Calculated properties

| crystal | symmetry | functional | maximum acousto-optic figure of merit M2 for longitudinal waves [10⁻¹⁵ s³/kg] | highest value of the Brillouin figure n⁷p²/(ρv) [10⁻⁹ m² s/kg] | pressure dependence of the mean index of refraction d⟨n⟩/dP [10⁻³ per GPa] | maximum stress-optic coefficient [per TPa] |
|---|---|---|---|---|---|---|
| Y6WO12 | R-3, rhombohedral | r²SCAN+rVV10 | 0.61 | 54.5 | 1.33 | 5.36 |
| BaCdAsH | P4/nmm, tetragonal | r²SCAN+rVV10 | 120.99 | 759 | 22.05 | 23.64 |
| KScS2 | P63/mmc, hexagonal | r²SCAN+rVV10 | 2.86 | 278 | 10.01 | 3.78 |
| RuTeSe | P213 | r²SCAN+rVV10 | 25.10 | 237.9 | -8.15 | 17.02 |
| SrZrN2 | P4/nmm, tetragonal | r²SCAN+rVV10 | 3.75 | 73.5 | 2.18 | 40.7 |
| K2NiF4-type Ba2ZrO4 | - | r²SCAN+rVV10 | 1.90 | 48.9 | 1.96 | 4.90 |
| Hg3BeTe4 | P-43m, cubic | r²SCAN+rVV10 | 151.58 | 1343.3 | -34.71 | 47.5 |
| HfSnO4 | P2/c, monoclinic | r2SCAN meta-GGA | 2.26 | 14.9 | -1.48 | 9.26 |
| alpha-ThSiO4 | - | r²SCAN+rVV10 | 0.88 | 50.0 | 0.56 | 18.67 |
| Cu2MgSiTe3S | Cm | r²SCAN+rVV10 | 17.81 | 203.7 | -1.94 | 48.2 |
| La6MoO12 | R-3 | r²SCAN+rVV10 | 2.84 | 112.6 | 2.77 | 7.26 |
| Ba2ZnO3 | C2/c, monoclinic | r²SCAN+rVV10 | 1.27 | 54.5 | 3.26 | 3.80 |